Computed values

BaSnO3 in Imma, uniaxial [001] strain of +1.6%, laterally clamped
functional: rigid-ion Morse (force field)
remark: doubtful
energy relative to the unstrained structure: 3.034 meV/atom
longitudinal stress in uniaxial tension (+) or compression (−): 4.251 GPa

AlBAs2 in R3m
functional: PW91
lowest optical-branch frequency at the BZ center (negative for an imaginary mode): 90.26 1/cm

B2 MgTl in Pm-3m, biaxially strained by +0.75% in the (001) plane
functional: PBEsol
DOS within ~0.2 eV of E_F: 0.383 states/eV per atom
average v_F: 12.91 10⁵ m/s
energy relative to the unstrained structure: 0.615 meV/atom
half-trace of the in-plane stress tensor (compression negative): 0.519 GPa

HfSi2C3 in Cmc2_1
functional: PBEsol
mass density: 6.385 g/cm^3
nearest-neighbor distance averaged over all atoms: 1.926 Å
lattice parameter a: 9.922 Å
lattice constant b: 5.723 Å
c-axis lattice parameter: 4.959 Å